DFT results

Formula; Space group; System; Theory; Mean atomic volume [A^3/atom]
orthorhombic ordered Hf2.5Zr0.5ZnO; Amm2; at 16 GPa; GGA-PBEsol; 14.7